When a KHSe3(100) slab (P-1) (6.3 Å film) is calculated with DFT-PBEsol, the electron affinity is 3.5 eV. When a neutral Sn interstitial (Sn_i) in Sn2Ge13Si (Cm) (32-atom cell) is calculated with DFT-PBEsol (remark: doubtful: it relaxed to a cell whose proportions differ from the given one's by over 8%), the N(E) within ~0.4 eV of EF is 0.144 states/eV per atom. We ran DFT-PBEsol on NbRu2RhAl2 (P4mm) and found that its computed band gap Eg is 0.0 eV. When a neutral W-on-Se antisite (site 3 of 6) in a sheet of PdZrWSe6 (27-atom cell) is calculated with DFT-r2SCAN, the N(E) within ~0.4 eV of EF is 0.279 states/eV per atom. When InSn5O3F3Br3 (P1) (middle pair) is calculated with DFT-HSE06, the computed max. energy gap near EF is 2.313 eV and the computed energy of the lowest unoccupied state relative to the highest occupied state is 2.313 eV. We ran DFT (LDA) on zirconium trisulfide (P21/m) and found that its computed band gap Eg is 0.9 eV. When it is measured, the optical gap is 2.2 eV (ZrSe3 type, optical absorption). When the (100) surface of AgCd2GaS4 (I-42m) (8.6 Å film) is calculated with DFT-HSE06, the surface energy per unit area is 0.6 J m⁻². We ran DFT-r2SCAN on PtNiGa (C2/m) and found that its formation enthalpy is -0.5 eV atom⁻¹. We ran DFT-PBEsol on SrPtSn3 (Fmm2) and found that its N(E) within ~0.4 eV of EF is 0.336 states/eV per atom. We ran HISS on a substitutional Sc impurity at the Hf site (ScHf) in Hf4Co7Ge6 (Im-3m) (1 in 8) and found that its N(E) within ~0.4 eV of EF is 0.405 states/eV per atom. We ran DFT-r2SCAN on a TiRuP(10-10) slab (P-62m) (5.4 Å film) and found that its avg. NN distance rNN is 2.420 Å, its film thickness t from the outermost nuclear positions is 3.972 Å and its closest atom–atom distance is 2.345 Å. We ran DFT-r2SCAN on the neutral Al vacancy (VAl) (site 3 of 5) in La2GaAl7 (P4mm) (30-atom cell) (remark: doubtful: the average over energy may be far from the value at the Fermi level itself, and can even change the other way) and found that its N(E) within ~0.4 eV of EF is 0.426 states/eV per atom. When the (010) surface of Y6CSe5 (C2/m) (11.9 Å film) is calculated with DFT-HSE06, the computed band gap Eg is 0.0 eV. We ran DFT-r2SCAN on a KNaNbOF5(100) slab (P4/nmm) (6.0 Å film) and found that its computed band gap Eg is 5.3 eV. We ran DFT-PBEsol on a (001) film of WPd4 (about 8 Å thick, with Ni for the outermost Pd) and found that its electron work function is 4.8 eV. When a neutral O interstitial in BaOsTeO6 (P312) (27-atom cell) is calculated with DFT-PBEsol, the total magnetization of the cell is 2.001 μB and the maximum local spin moment is 0.865 μB. We ran DFT (LDA) on a sheet of ZrSeHI (R3m) (2 layers) (remark: doubtful) and found that its electron affinity is 2.8 eV. When Ti2NAs (P63/mmc) is calculated with DFT (LDA), the N(E) within ~0.4 eV of EF is 0.392 states/eV per atom. When a neutral Fe antisite on the Cu site (FeCu) in Sr3Cu2Fe2As4 (P-3m1) (33-atom cell, from the pure elements) is calculated with DFT-PBEsol, the ΔEf is 1.3 eV. When Ca2CdPSb (Cmc21) is calculated with PET-OMAD-S (machine-learned potential), the incompressibility is 45 GPa. When a neutral Al antisite on the Si site (AlSi) in Ca4Al3Si (Pmm2) (32-atom cell) is calculated with DFT-PBEsol, the N(E) within ~0.4 eV of EF is 0.624 states/eV per atom. When a substitutional B impurity at the C site (B_C) in V4C2PS (P-6m2) (1 in 8) is calculated with DFT (LDA) (remark: doubtful: it includes the strain energy of another functional's geometry), the energy of substitution is 0.0 eV. We ran GAM on a Ba2Ga3Si(11-20) slab (P-6m2) (6.5 Å film) (remark: doubtful: it includes the strain energy of another functional's geometry) and found that its surface energy per unit area is 0.6 J m⁻². We ran SOGGA on Mg2RuIrZn2 (Pm) and found that its N(E) within ~0.4 eV of EF is 0.568 states/eV per atom, its spin polarisation in the vicinity of the Fermi level is -9.82 % and its maximum local spin moment is 0.480 μB. When Nb6Mo5Ge (Immm) is calculated with DFT-PBEsol, the formation enthalpy is -0.2 eV atom⁻¹. We ran DFT (LDA) on a CsYSnCl6(11-20) slab (P312) (14.3 Å film) (remark: doubtful: it includes the strain energy of another functional's geometry) and found that its surface energy per unit area is 0.2 J m⁻². When a substitutional Zn impurity at the Au site (ZnAu) (14-fold site) in Ca3ScAu4 (P4/mmm) (1 in 16) is calculated with DFT-HSE06, the energy of substitution is 1.1 eV. We ran HSEsol on a (100) film of MnCo4Ni4 (about 11 Å thick (on the ordered crystal's own axes), with Fe for the outermost Ni) and found that its electron work function is 3.9 eV. We ran DFT-HSE06 on a Ti2RuAl3(10-10) slab (P63/mmc) (4.4 Å film) and found that its computed band gap Eg is 0.0 eV. We ran DFT-PBEsol on the neutral Ti vacancy (VTi) (site 1 of 3) in Ti3Ta2NbRu6 (P4mm) (24-atom cell, from the pure elements) and found that its ΔEf is 2.3 eV. We ran HSE12s on ZrRhSn (P-62c) and found that its N(E) within ~0.4 eV of EF is 0.285 states/eV per atom. When the neutral Cd vacancy (VCd) (site 4 of 4) in Cd4HgZnS6 (P3m1) (36-atom cell, from the pure elements) is calculated with DFT-r2SCAN, the ΔEf is 4.3 eV.